DFT results

Within HSEsol, a (110) film of Au8Ag (about 12 Å thick ({100} on the underlying cubic axes), with Pt for the outermost Au) is found to have a mean density of states in a window of roughly ±0.2 eV centred on EF of 0.368 states/eV per atom.